DFT results

crystal, space group, functional, shear elastic modulus [GPa], elastic modulus [GPa], expt.
Si3S5, P-1, r2SCAN+rVV10, 6, 16, -
copper trifluoride, Fd-3m, r2SCAN+U, 41, 102, -
Sc6Al4N3, Cmcm, r2SCAN, 84, 204, -
LiMnFeO4, P4122, r2SCAN+U, 74, 188, -
Bi2Fe4O9, Pbam, r2SCAN+U, 45, 116, -
Ca3Si2Se6, C2/m, r2SCAN, 19, 48, -
LaW2O7, I4/mmm, r2SCAN, 66, 150, -
Rb2Lu2Ti3O10, Pc, r2SCAN, 47, 119, -
RhBiSb, P21/c, r2SCAN+rVV10, 57, 145, -
V5O12, C2, r2SCAN+U, 55, 143, -
Be2Zn3Al5As5Te5, P-4, r2SCAN, 37, 93, -
ZrNi8Zn5Ga2Al2, Amm2, r2SCAN, 50, 135, -
alamosite (lead(II) metasilicate), -, r2SCAN+rVV10, 34, 83, PbSiO3 (amorphous): Young's modulus 44.08 GPa
HfPt11B3, P-6m2, r2SCAN, 56, 156, -
Gd8AgGa7O24, P21/m, r2SCAN, 76, 200, -
Co2FeN3, Imm2, r2SCAN, 73, 192, -